Calculated properties

Formula & Symmetry & System & Functional & Remark & Principal ⁴⁷Ti hyperfine value (smallest in size) [MHz] & Principal ⁴⁷Ti hyperfine value (middle in size) [MHz] & Principal ⁴⁷Ti hyperfine value (largest in size) [MHz] & Core-polarization part of the isotropic ⁴⁷Ti hyperfine coupling [MHz] \\
\hline
zinc-blende GaP & F-43m & Ti on Ga's site, charge 0, spin 1/2, about D2 symmetry, nucleus: Ti with 4 P at 2.42 to 2.43 Å, part of the defect and with the most spin & HSE06 & transition-metal guests' couplings missed their lab check; much of the isotropic part may be the PAW potential's error; the orbital term is left out, and may be large & 5.49 & 18.1 & 52.0 & 52.4 \\